barium copper oxide (Ba3Cu2O5), (010)-oriented slab, about 8 Å thick (on the ordered crystal's own axes)
functional: PBEsol
a: 3.770 angstrom
lattice constant b: 20.76 angstrom
mean distance to the closest neighbouring atom: 2.093 angstrom
thickness between the outermost atoms: 6.812 angstrom

Ta-Pd compound TaPd (P4/nmm), Ta-site Mo, 1 in 16
functional: r2SCAN
a: 3.289 angstrom
lattice constant c: 6.039 angstrom
average distance from the impurity site to the 14 nearest atoms: 2.963 angstrom
ΔV_atom/V_atom: -0.349 %

Cd4Hg2Se5Te (P3m1), Cd-site Zn (site 4 of 4), 1 in 16
functional: r2SCAN
a: 4.384 angstrom
lattice constant c: 21.51 angstrom
average distance from the impurity site to the 4 nearest atoms: 2.510 angstrom
ΔV_atom/V_atom: -0.962 %

Sc-Ti-Al compound Sc12TiAl3 (P4/mmm), Sc-site Ta (site 1 of 5), 1 in 24
functional: r2SCAN
a: 4.414 angstrom
lattice constant c: 17.79 angstrom
average distance from the impurity site to the 12 nearest atoms: 3.085 angstrom
ΔV_atom/V_atom: -1.361 %